Within r2SCAN+U, Sr3Ca2V3O13 [P2_1/m] is found to have a largest site-resolved magnetic moment of 0.87 Bohr magnetons, a saturation magnetization of 0.00 T and a lowest energy among non-FM spin configurations, referenced to FM of -4 meV per magnetic atom.
NiAl6TiO12 [R-3] was studied in r²SCAN, where its largest site-resolved magnetic moment equals 1.62 Bohr magnetons, its saturation magnetization equals 0.00 T and its lowest energy among non-FM spin configurations, referenced to FM equals -1 meV per magnetic atom.
Within r²SCAN, TiAl [C2/m] is found to have a largest site-resolved magnetic moment of 0.62 Bohr magnetons, a saturation magnetization of 0.00 T and a modulus of the electron spin polarization P(EF) of 0.00 %.
Ti4Mo2CoAl [R-3m] was studied in r²SCAN (remark: the magnetic order is undecided), where its largest site-resolved magnetic moment equals 0.73 Bohr magnetons, its saturation magnetization equals 0.01 T, its modulus of the electron spin polarization P(EF) equals 6 % and its lowest energy among non-FM spin configurations, referenced to FM equals -0.2 meV per magnetic atom.